Crystal	System	Theory	Remark	Isotropic ²⁹Si hyperfine parameter A_iso [MHz]	A_dip(²⁹Si) (A∥ = A_iso + 2A_dip) [MHz]
elemental silicon	Hfᵢ, charge +1, spin 3/2, about Td symmetry, nucleus: Si with 4 Si at 2.35 to 2.36 Å, 6.1 Å from the atom with the most spin, mean of 24 alike	PBEsol on HSE06 geometries	the isotropic part lacks core polarization	-2.26	-0.33